In experiments on FePO4 (phase not stated), the formation enthalpy is -1297.5 kJ/mol, or -2.2413 eV/atom (298 K). FePO₄-II was studied in r2SCAN+U, where its E_f equals -2.19 eV atom⁻¹.
A Li(Mg) center in Sn₂MgO₃ (Pnma, No. 62) was studied in r2SCAN with HSE06 band edges, where its (0/-) thermodynamic transition level above the valence band edge equals 0.04 eV and its (0/-) thermodynamic transition level below the conduction band edge equals 1.59 eV.
the MgNi₂O₅ (021) surface (Cmcm, No. 63) (terminated by half a plane of Ni over half a plane of Mg, half a plane of O, half a plane of O, half a plane of O, half a plane of O, half a plane of Mg, half a plane of Ni and O) was studied in DFT-r2SCAN, where its magnetic moment within the atomic spheres of the uppermost Ni atoms equals 0.99 Bohr magnetons and its magnetic moment within the atomic spheres of the uppermost O atoms equals 0.14 Bohr magnetons.
the BaGeSiS₄ (110) surface (P2₁/m, No. 11) (terminated by S over S and BaGe, from the bulk band edges) was studied in r2SCAN+rVV10, where its CBM depth below vacuum equals 3.19 eV.